DFT results

Cu4Zr7S16 in R3m, Nb replacing Zr (Nb_Zr), 9b position, fractional coordinates 0.16, 0.84, 0.39, optimal growth conditions for forming the defect by r2SCAN with HSE06 band edges -> formation energy for EF in the middle of the band gap 0.43 eV
Ag2Cr2GeS6(010) surface in C2/m, outermost layer a half layer of GeS2, subsurface AgCr by DFT-r2SCAN -> surface energy per unit area 0.58 J/m2
ZrPd2Pt5(101) surface in I4/mmm, outermost layer a half layer of Pt, subsurface Pd, Pt and Zr by DFT-r2SCAN -> work function Φ 4.90 eV
Cu2CdSnTe3S in Cm, (010) surface, ending in half a plane of Te over Cu, from the bulk band edges by DFT-HSE06 -> electron affinity χ 4.75 eV
GeAs4Se7(10-14) surface in P-3m1, outermost layer Se, subsurface Se and GeAs4Se3, from the bulk band edges by DFT-HSE06 -> VBM depth below vacuum 4.95 eV
ThOSe in P4/nmm, N replacing O (N_O) by r2SCAN with HSE06 band edges -> (-/0) thermodynamic transition level above the valence band edge 0.01 eV, (-/0) thermodynamic transition level below the conduction band edge 1.60 eV
β-GaN, interstitial N (N_i) by r2SCAN with HSE06 band edges -> number of unpaired spins in charge state +2 1, number of unpaired spins in charge state +1 2, number of unpaired spins in charge state 0 1, number of unpaired spins in charge state -1 0.00
β-Si3N4, Pt replacing Si (Pt_Si) by r2SCAN with HSE06 band edges -> PL FWHM (300 K, hole capture, initial charge -2) 0.64 eV
Pb2ZrTiO6 in R3m, Tl replacing Pb (Tl_Pb), Wyck. 3a, frac. coords. 0 0 0 by DD-RSH-CAM -> (-/+) thermodynamic transition level above the valence band edge 1.10 eV, (-/+) thermodynamic transition level below the conduction band edge 3.25 eV
Ga2O3, O migration by the vacancy mechanism, β-phase, charge +2 by RPA+ on HSE06's orbitals (remark: not checked against measurements) -> activation barrier for one jump of 2.81 Å (third-shortest jump length) 2.03 eV
Sr2BiGeS5 in Cmc21, (010) surface, ending in S over Bi by r2SCAN+rVV10 -> mean in-plane tensile surface stress 0.8 N/m
ordered W0.75Mo0.25Se2(0001) surface in P-6m2, outermost layer Se, subsurface W, Se, Se, W, Se, Se and W, from the bulk band edges by r2SCAN+rVV10 -> VBM depth below vacuum 5.05 eV